Computed values

ordered Ta0.5Nb1.5Ni (space group Amm2), -2.4% biaxial strain in the (100) plane, other dimensions held; r²SCAN; density of states within about 0.2 eV of the Fermi level 0.750 states/eV per atom; energy relative to the unstrained cell 24.69 meV/atom; mean in-plane stress, positive in tension -11.29 GPa
Ag3Al (space group Pm-3m), on the lattice of Ag3In; HSE06; density of states within about 0.2 eV of the Fermi level 0.255 states/eV per atom; mean Fermi velocity 13.46 10⁵ m/s
LaCoP (space group I41md); optB88-vdW; density of states within about 0.2 eV of the Fermi level 1.065 states/eV per atom
Ti4CdC2P (space group P-6m2), on the lattice of Ti4InC2P; HISS; density of states within about 0.2 eV of the Fermi level 0.395 states/eV per atom
YZr3 (space group Pmm2); r2SCAN+D3(BJ) (remark: doubtful: the average over energy may be far from the value at the Fermi level itself, and can even change the other way); density of states within about 0.2 eV of the Fermi level 0.823 states/eV per atom; mean Fermi velocity 2.768 10⁵ m/s
Ti3WN2 (space group Imm2); HSE06 (remark: doubtful: the average over energy may be far from the value at the Fermi level itself, and can even change the other way); density of states within about 0.2 eV of the Fermi level 0.454 states/eV per atom
MnNiGa (space group P63/mmc); MS-PBEl; density of states within about 0.2 eV of the Fermi level 0.631 states/eV per atom; spin polarisation near the Fermi level -31.56 %; largest spin moment on one atom 3.352 μB
CaAgZn2 (space group R-3m); PBEsol; density of states within about 0.2 eV of the Fermi level 0.447 states/eV per atom; mean Fermi velocity 7.764 10⁵ m/s; shear modulus (Hill average) 20.94 GPa; Young's modulus (Hill average) 54.64 GPa; elastic constant C11 123.2 GPa; elastic constant C12 57.17 GPa
HfZr2S2Se2Te2 (space group Cm); rVV10; density of states within about 0.2 eV of the Fermi level 0.172 states/eV per atom
ZrAuCd2 (space group P4/mmm), on the lattice of ZrAuIn2; WC; density of states within about 0.2 eV of the Fermi level 0.982 states/eV per atom; mean Fermi velocity 3.952 10⁵ m/s
TiAg5 (space group P4/mmm), on the lattice of ZrAg5; rev-vdW-DF2; density of states within about 0.2 eV of the Fermi level 0.625 states/eV per atom; spin polarisation near the Fermi level 1.27 %; largest spin moment on one atom 0.762 μB
AgNiP (space group F-43m), on the lattice of CuNiP; HSE06; density of states within about 0.2 eV of the Fermi level 0.384 states/eV per atom; largest spin moment on one atom 0.051 μB